Within LDA on r2SCAN+rVV10 geometries, an unsupported 6-cation-layer (111) slab cleaved from ferroelectric o-HfO2 (Pca21) (bulk polarization along c, 1×2 supercell, OH⁻ on the positive termination and H⁺ on the negative one, each at a coverage of 2 per 90 Å² cell) (remark: not checked against measurements) is found to have a surface energy (mean of both faces, relative to the crystal and free H2O at 0 K) of 1.17 J/m², an energy relative to the bulk monoclinic (P21/c) phase and free H2O at 0 K of 320.9 meV per cation, an energy of the crystal that it was cut from relative to the bulk monoclinic (P21/c) phase of 48.6 meV per cation and an energy change from the bare film (per pair of charges put on the faces, taking up H2O, negative if favorable) of -3.046 eV. The (211) surface of IrAl in Pm-3m was studied in optB88-vdW//rev-vdW-DF2 (remark: not checked against measurements), where its surface energy equals 2.16 J/m². a free-standing (-111) slab of monoclinic (P21/c) Hf0.5Zr0.5O2 with 5 cation layers (Hf planes alternating with Zr planes, each surface with 4 excess O bound as peroxo species per 44 Å² cell) was studied in LDA on r2SCAN+rVV10 geometries (remark: not checked against measurements), where its surface energy (mean of both faces, relative to the crystal and free O2 at 0 K) equals 1.62 J/m², its energy relative to the bulk monoclinic (P21/c) phase and free O2 at 0 K equals 443.3 meV per cation, its energy change from the bare film (per O added as a peroxide, taking up O2, negative if favorable) equals 0.188 eV and its magnitude of the difference between its faces' vacuum levels equals 0.01 eV. a free-standing (211) film of 5 cation layers cut from antipolar orthorhombic (Pbca) ZrO2 (indexed on a 10.1 × 5.3 × 5.1 Å cell, at +1.5% biaxial strain, bare) was studied in r2SCAN on r2SCAN+rVV10 geometries (remark: not checked against measurements), where its surface energy (mean of both faces, relative to the equally strained crystal) equals 1.31 J/m², its energy relative to the bulk monoclinic (P21/c) phase without strain equals 435.0 meV per cation, its energy of the equally strained crystal that it was cut from relative to the bulk monoclinic (P21/c) phase without strain equals 52.6 meV per cation and its magnitude of the difference between its faces' vacuum levels equals 0.00 eV. Within r2SCAN on r2SCAN+rVV10 geometries, the 4-cation-layer rutile (P42/mnm) TiO2(110) slab in vacuum (2×1 cell, with 2 × (O replaced by 2 F) on each face per 38 Å² cell) (remark: not checked against measurements) is found to have a surface energy (mean of both faces, relative to the crystal and free HF and H2O at 0 K) of -0.53 J/m², an energy change from the bare film (per O replaced by 2 F, taking up HF and giving off H2O, negative if favorable) of -1.350 eV and a magnitude of the difference between its faces' vacuum levels of 0.00 eV. Within r2SCAN+rVV10//rev-vdW-DF2, the (10-11) facet of VSi2 (vanadium disilicide) in P6222 (outer planes as cut: Si2/Si/VSi/V at depths of 0.0/0.6/1.1/1.7 Å) (remark: not checked against measurements) is found to have a surface energy (at mid-range chemical potentials) of 2.50 J/m². Within rev-vdW-DF2, the (3 1 0) facet of CoSi (cobalt monosilicide) in P213 (outer planes as cut: Co/Si/Co/Co at depths of 0.0/0.3/0.4/0.5 Å) (remark: not checked against measurements) is found to have a surface energy (at mid-range chemical potentials) of 2.71 J/m², a surface energy (Si-poor limit) of 2.60 J/m² and a surface energy (Si-rich limit) of 2.82 J/m². a free-standing (01-11) film of 2 cation layers cut from hexagonal (P-3m1) La2O3 (bare slab, Miller indices for a 3.9 × 3.9 × 6.1 Å cell) was studied in one-shot HSE06 on r2SCAN+rVV10 orbitals and geometries (remark: not checked against measurements), where its surface energy (mean of both faces) equals 0.64 J/m² and its energy relative to the bulk hexagonal (P-3m1) phase equals 549.6 meV per cation. The (2 1 1) facet of Mo3Al in Pm-3n (outer planes as cut: Mo2/Mo2/Al2Mo2/Mo2 at depths of 0.0/1.0/1.5/2.0 Å) was studied in r2SCAN+rVV10//rev-vdW-DF2 (remark: not checked against measurements), where its surface energy (at mid-range chemical potentials) equals 3.73 J/m². Within r2SCAN+rVV10//rev-vdW-DF2, the (0 0 1) facet of MoSi2 (molybdenum disilicide) in I4/mmm (outer planes as cut: Si/Si/Mo/Si at depths of 0.0/1.3/2.6/3.9 Å, axes: 3.2 × 3.2 × 7.9 Å) (remark: not checked against measurements) is found to have a surface energy (at mid-range chemical potentials) of 3.48 J/m². Within optB88-vdW//rev-vdW-DF2, the (211) surface of RuSi in Pm-3m (remark: not checked against measurements) is found to have a surface energy of 1.93 J/m². Within r2SCAN+rVV10 on rescaled PBEsol geometries, the (1 3 2) facet of NiSi2 (nickel disilicide) (fluorite structure, unreconstructed, terrace ending in a whole Si-Ni-Si layer, vicinal to (111), lowest-energy edge termination in PBEsol at midway chemical potentials, whose least coordinated atom is Si with 5 neighbours, stoichiometric) (remark: not checked against measurements) is found to have a surface energy of 1.60 J/m². The (1 1 0) facet of Rh2Si in Pnma (outer planes as cut: Si/Si/Rh/Rh at depths of 0.0/0.2/0.4/0.8 Å, axes: 5.5 × 3.9 × 7.4 Å) was studied in optB88-vdW//rev-vdW-DF2 (remark: not checked against measurements), where its surface energy (at mid-range chemical potentials) equals 2.09 J/m². a substrate-free (001) film of beta-Ga2O3 (C2/m) made up of 6 cationic layers (2×1 slab with H2O adsorbed on both sides, 4 per 37 Å² on each, indexed to a 12.2 × 3.0 × 5.8 Å cell) was studied in one-shot HSE06 on r2SCAN+rVV10 orbitals and geometries (remark: the same calculation in r2SCAN+rVV10 missed its lab check), where its surface energy (mean of both faces, relative to the crystal and free H2O at 0 K) equals -0.69 J/m² and its energy change from the bare film (per H2O taken up, negative if favorable) equals -1.244 eV. Within PBEsol on r2SCAN+rVV10 geometries, a free-standing (0001) film of 8 cation layers cut from α (corundum, R-3c) Al2O3 (indexed on a 4.8 × 4.8 × 13.0 Å cell, at +2% biaxial strain, bare) (remark: not checked against measurements) is found to have a surface energy (mean of both faces, relative to the equally strained crystal) of 1.62 J/m², an energy relative to the bulk α (corundum, R-3c) phase without strain of 269.9 meV per cation, an energy of the equally strained crystal that it was cut from relative to the bulk α (corundum, R-3c) phase without strain of 13.2 meV per cation and a magnitude of the difference between its faces' vacuum levels of 0.01 eV. Within r2SCAN+rVV10 on rescaled PBEsol geometries, the (1 1 2) facet of CoSi2 (cobalt disilicide) (structure: fluorite (C1), reconstruction: none, vicinal to: (111), terrace termination: full Si-Co-Si layer, edge termination: lowest in PBEsol energy at mid-range μ, least coordinated atom: Si (CN 5), Si surplus over bulk and terraces: 1 per period) (remark: not checked against measurements) is found to have a surface energy (chemical potentials midway between the pure elements' limits) of 2.24 J/m².